Q: What does r2SCAN+rVV10 give for glassy (SiO<sub>2</sub>)<sub>0.83</sub>(Li<sub>2</sub>O)<sub>0.17</sub> (remark: a learned potential made the glass; this method failed its lab check; its conductivities tend to be low)?
A: The Allen-Feldman thermal conductivity at 600 K is 1.22 W/mK.

Q: What does r2SCAN+rVV10 give for glassy (Y<sub>2</sub>O<sub>3</sub>)<sub>0.613</sub>(ZrO<sub>2</sub>)<sub>0.274</sub>(SiO<sub>2</sub>)<sub>0.113</sub> (remark: a learned potential made the glass)?
A: The ε<sub>∞</sub> is 3.99 and the static dielectric constant is 18.9.

Q: What does r2SCAN+rVV10 give for glassy (Al<sub>2</sub>O<sub>3</sub>)<sub>0.299</sub>(BaO)<sub>0.494</sub>(HfO<sub>2</sub>)<sub>0.208</sub> (remark: a learned potential made the glass)?
A: The density is 5.07 g cm⁻³.

Q: What does r2SCAN+rVV10 give for glassy (La<sub>2</sub>O<sub>3</sub>)<sub>0.681</sub>(SiO<sub>2</sub>)<sub>0.319</sub> (remark: a learned potential made the glass; this method failed its lab check; its conductivities tend to be low)?
A: The Allen-Feldman thermal conductivity at 600 K is 0.765 W/mK.

Task: estimate the r2SCAN+rVV10 result for glassy (Al<sub>2</sub>O<sub>3</sub>)<sub>0.425</sub>(SiO<sub>2</sub>)<sub>0.333</sub>(Y<sub>2</sub>O<sub>3</sub>)<sub>0.125</sub>(La<sub>2</sub>O<sub>3</sub>)<sub>0.117</sub> (remark: a learned potential made the glass).
Answer: k<sub>min</sub>(300 K) in the Cahill-Pohl model 1.1 W/mK, Cahill-Pohl lower limit to the thermal conductivity at high T 1.3 W/mK, longitudinal sound velocity v<sub>l</sub> 6.11 km s⁻¹ and transverse sound speed c<sub>T</sub> 3.23 km s⁻¹

Task: estimate the r2SCAN+rVV10 result for glassy (ZrO<sub>2</sub>)<sub>0.407</sub>(HfO<sub>2</sub>)<sub>0.294</sub>(Nb<sub>2</sub>O<sub>5</sub>)<sub>0.13</sub>(SrO)<sub>0.169</sub> (remark: a learned potential made the glass).
Answer: k<sub>min</sub>(300 K) in the Cahill-Pohl model 0.91 W/mK, Cahill-Pohl lower limit to the thermal conductivity at high T 1.0 W/mK, longitudinal sound velocity v<sub>l</sub> 5.03 km s⁻¹ and transverse sound speed c<sub>T</sub> 2.63 km s⁻¹

Q: What does r2SCAN+rVV10 give for glassy Hf<sub>0.61</sub>Al<sub>0.22</sub>Sc<sub>0.09</sub>Y<sub>0.08</sub>O<sub>1.572</sub>N<sub>0.155</sub> (remark: a learned potential made the glass)?
A: The density is 7.706 g cm⁻³, the Young's modulus E is 155.777 GPa, the average coordination number of the cations is 5.936, the average bond length d<sub>avg</sub> is 2.090 Å and the formation energy per atom (E<sub>form</sub>) is -3.445 eV/atom.

Q: What does r2SCAN+rVV10 give for glassy (MgO)<sub>0.5</sub>(SiO<sub>2</sub>)<sub>0.5</sub> (remark: a learned potential made the glass)?
A: The density is 2.74 g cm⁻³.